{"formula": "monoclinic In2Au2Se3S", "sg": "Pm, monoclinic", "xc": "HSE06+D3", "density [g/cm³]": 6.771, "mean distance to the nearest neighbour [Å]": 2.412, "lattice constant a [Å]": 4.763, "lattice constant b [Å]": 6.805, "lattice constant c [Å]": 6.754, "β of the conventional cell [°]": 91.27}
{"formula": "La2YFe3Si6", "sg": "C2/m", "xc": "r2SCAN meta-GGA", "density [g/cm³]": 5.558, "mean distance to the nearest neighbour [Å]": 2.506, "lattice constant a [Å]": 6.779, "lattice constant b [Å]": 11.73, "lattice constant c [Å]": 5.741, "β of the conventional cell [°]": 113.1}
{"formula": "Mg2In2O5", "sg": "R3m", "xc": "HSE06 hybrid DFT", "density [g/cm³]": 5.132, "mean distance to the nearest neighbour [Å]": 2.015, "lattice constant a [Å]": 3.442, "lattice constant c [Å]": 33.90, "mean distance from the Mg site to its 4 nearest neighbours [Å]": 2.029}
{"formula": "trigonal K3LuBi2O8 (potassium lutetium bismuth oxide)", "sg": "P-3m1, trigonal", "xc": "r2SCAN meta-GGA", "density [g/cm³]": 5.594, "mean distance to the nearest neighbour [Å]": 2.141, "lattice constant a [Å]": 6.092, "lattice constant c [Å]": 7.742, "mean distance from the Bi site to its 4 nearest neighbours [Å]": 1.988}
{"formula": "orthorhombic Ti2AgAl3 intermetallic", "sg": "Cmmm, orthorhombic", "xc": "r2SCAN meta-GGA", "density [g/cm³]": 4.914, "mean distance to the nearest neighbour [Å]": 2.772, "lattice constant a [Å]": 3.786, "lattice constant b [Å]": 12.36, "lattice constant c [Å]": 4.111, "mean distance from the Ag site to its 12 nearest neighbours [Å]": 2.845}
{"formula": "GaAlB2N4", "sg": "Cm", "xc": "r2SCAN meta-GGA", "density [g/cm³]": 4.425, "mean distance to the nearest neighbour [Å]": 1.658, "lattice constant a [Å]": 9.323, "lattice constant b [Å]": 2.827, "lattice constant c [Å]": 5.023, "β of the conventional cell [°]": 98.75}
{"formula": "triclinic TaNbW8Mo2 intermetallic", "sg": "P-1, triclinic", "xc": "r2SCAN meta-GGA", "density [g/cm³]": 16.60, "mean distance to the nearest neighbour [Å]": 2.745, "lattice constant a [Å]": 5.280, "lattice constant b [Å]": 5.283, "lattice constant c [Å]": 7.117, "mean distance from Nb to its 8 nearest neighbours [Å]": 2.765}
{"formula": "GeSn4S5", "sg": "R-3m", "xc": "r2SCAN meta-GGA", "density [g/cm³]": 4.999, "mean distance to the nearest neighbour [Å]": 2.852, "lattice constant a [Å]": 4.046, "lattice constant c [Å]": 49.75, "mean distance from the Ge site to its 6 nearest neighbours [Å]": 2.766}
{"formula": "TiNbP2", "sg": "R3m", "xc": "r2SCAN meta-GGA", "density [g/cm³]": 5.318, "mean distance to the nearest neighbour [Å]": 2.478, "lattice constant a [Å]": 3.485, "lattice constant c [Å]": 18.06, "mean distance from the Ti site to its 6 nearest neighbours [Å]": 2.494}
{"formula": "fcc Pt", "case": "-0.5% (110) biaxial strain", "xc": "r2SCAN meta-GGA", "density [g/cm³]": 21.25, "mean distance to the nearest neighbour [Å]": 2.772, "shortest distance from Pt to its first shell of neighbours [Å]": 2.772, "longest distance from Pt to its first shell of neighbours [Å]": 2.806, "strain normal to the (110) plane [%]": 0.739, "experimental value": "unstrained Pt (cubic, Fm-3m): density = 21450 kg/m³, or 21.45 g/cm³ (293 K)"}
{"formula": "tetragonal Ti3W5 intermetallic", "sg": "I-4m2, tetragonal", "xc": "r2SCAN meta-GGA", "density [g/cm³]": 13.87, "mean distance to the nearest neighbour [Å]": 2.715, "lattice constant a [Å]": 4.493, "lattice constant c [Å]": 12.61, "mean distance from the Ti site to its 8 nearest neighbours [Å]": 2.749}
{"formula": "RuPtCuAl", "sg": "Pmmm", "xc": "r2SCAN meta-GGA", "density [g/cm³]": 12.07, "mean distance to the nearest neighbour [Å]": 2.584, "lattice constant a [Å]": 3.126, "lattice constant b [Å]": 4.115, "lattice constant c [Å]": 4.135, "mean distance from the Ru site to its 12 nearest neighbours [Å]": 2.698}
{"formula": "rhombohedral W4Nb3 intermetallic", "sg": "R-3m, rhombohedral", "xc": "r2SCAN meta-GGA", "density [g/cm³]": 14.41, "mean distance to the nearest neighbour [Å]": 2.743, "lattice constant a [Å]": 4.540, "lattice constant c [Å]": 19.64, "mean distance from the W site to its 8 nearest neighbours [Å]": 2.779}
{"formula": "rhombohedral Ta4Cr intermetallic", "sg": "R-3m, rhombohedral", "xc": "r2SCAN meta-GGA", "density [g/cm³]": 15.40, "mean distance to the nearest neighbour [Å]": 2.719, "lattice constant a [Å]": 4.556, "lattice constant c [Å]": 13.96, "mean distance from the Cr site to its 8 nearest neighbours [Å]": 2.746}
{"formula": "cubic Ti6InGaN2 (titanium indium gallium nitride)", "sg": "Fm-3m, cubic", "xc": "r2SCAN meta-GGA", "density [g/cm³]": 5.854, "mean distance to the nearest neighbour [Å]": 2.241, "lattice constant a [Å]": 8.277, "mean distance from In to its 12 nearest neighbours [Å]": 2.926, "mean distance from Ga to its 12 nearest neighbours [Å]": 2.926}
{"formula": "Cu2InGaS4", "sg": "I-4", "xc": "r2SCAN meta-GGA", "density [g/cm³]": 4.594, "mean distance to the nearest neighbour [Å]": 2.323, "lattice constant a [Å]": 5.416, "lattice constant c [Å]": 10.84, "mean distance from the S site to its 4 nearest neighbours [Å]": 2.348}
{"formula": "orthorhombic MnCo2In3 intermetallic", "sg": "Cmmm, orthorhombic", "xc": "r2SCAN meta-GGA", "density [g/cm³]": 7.766, "mean distance to the nearest neighbour [Å]": 2.664, "lattice constant a [Å]": 5.360, "lattice constant b [Å]": 9.052, "lattice constant c [Å]": 4.559, "mean distance from the In site to its 6 nearest neighbours [Å]": 2.712}
{"formula": "tetragonal MoAu2Cu intermetallic", "sg": "P4mm, tetragonal", "xc": "r2SCAN meta-GGA", "density [g/cm³]": 14.86, "mean distance to the nearest neighbour [Å]": 2.703, "lattice constant a [Å]": 2.775, "lattice constant c [Å]": 8.031, "mean distance from the Mo site to its 12 nearest neighbours [Å]": 2.769}
{"formula": "MgSnNi2", "sg": "Fm-3m", "xc": "r2SCAN meta-GGA", "density [g/cm³]": 7.582, "mean distance to the nearest neighbour [Å]": 2.646, "lattice constant a [Å]": 6.110, "mean distance from the Sn site to its 8 nearest neighbours [Å]": 2.646, "experimental value": "a = 6.05 Å"}
{"formula": "rhombohedral BaNi2Si (barium nickel silicide)", "sg": "R-3m, rhombohedral", "xc": "r2SCAN meta-GGA", "density [g/cm³]": 5.973, "mean distance to the nearest neighbour [Å]": 2.548, "lattice constant a [Å]": 4.035, "lattice constant c [Å]": 16.73, "mean distance from the Ni site to its 6 nearest neighbours [Å]": 2.391}
{"formula": "tetragonal SrCo2Ga2 intermetallic", "sg": "I4/mmm, tetragonal", "xc": "r2SCAN meta-GGA", "density [g/cm³]": 6.403, "mean distance to the nearest neighbour [Å]": 2.526, "lattice constant a [Å]": 4.170, "lattice constant c [Å]": 10.29, "mean distance from the Ga site to its 4 nearest neighbours [Å]": 2.330}
{"formula": "monoclinic Sr2CdSn3 intermetallic", "sg": "Cm, monoclinic", "xc": "GGA-PBEsol", "density [g/cm³]": 6.127, "mean distance to the nearest neighbour [Å]": 3.084, "lattice constant a [Å]": 11.87, "lattice constant b [Å]": 4.863, "lattice constant c [Å]": 7.701, "β of the conventional cell [°]": 128.3}
{"formula": "monoclinic V3C2N", "sg": "C2/m, monoclinic", "xc": "r2SCAN meta-GGA", "density [g/cm³]": 5.994, "mean distance to the nearest neighbour [Å]": 2.040, "mean distance from V to its 6 nearest neighbours [Å]": 2.066}
{"formula": "rhombohedral Ga3Al4P6Bi", "sg": "R3m, rhombohedral", "xc": "r2SCAN meta-GGA", "density [g/cm³]": 3.877, "mean distance to the nearest neighbour [Å]": 2.385, "lattice constant a [Å]": 3.938, "lattice constant c [Å]": 68.11, "mean distance from the Bi site to its 4 nearest neighbours [Å]": 2.636}